Calculated properties

compound; case; theory; remark; result
Si(001)-(2×1), bare except at the reaction site; "reaction SiH2* → SiH* + H* (decomposition of an adsorbed fragment; the group's H moves to a surface Si atom that is two bonds from its site) bridging the two atoms of one dimer (Si and Si), lateral cell area of 2.36 nm²"; transition-state theory on RPBE//r2SCAN+rVV10; "r2SCAN+rVV10 missed its lab check on barriers; the path was followed in a higher electronic state"; "log₁₀ of the first-order rate constant for barrier crossing at 400 °C, in s⁻¹ 5.6; log₁₀ of the first-order rate constant for barrier crossing at 600 °C, in s⁻¹ 7.3; log₁₀ of the first-order rate constant for barrier crossing at 800 °C, in s⁻¹ 8.4; log₁₀ of the first-order rate constant for barrier crossing at 1000 °C, in s⁻¹ 9.1"
Si0.5Ge0.5(100)-2×1 with one H saturating the dangling bond of each dimer atom; "etch step (*Si)2Ge(OH)2 + H2O(g) + H2O(g) → (*Si)Ge(OH)3 + *SiH + H2O(g) (H2O breaking the Ge-Si back bond, with a second H2O as the proton's relay; once the site has reacted with 1 H2O), site: Ge, initial bonds: O 1.79 Å, O 1.81 Å, Si 2.40 Å, Si 2.41 Å, bond broken: 2.40 Å, cell area: 1.22 nm²"; transition-state theory on r2SCAN+rVV10; "this method missed its lab check on barriers; one random arrangement of the alloy"; "log10 k (k in s⁻¹, reaction from the adsorbed state, 25 °C) -23.7; log10 k (k in s⁻¹, reaction from the adsorbed state, 250 °C) -8.6; log10 k (k in s⁻¹, reaction from the adsorbed state, 600 °C) -0.6"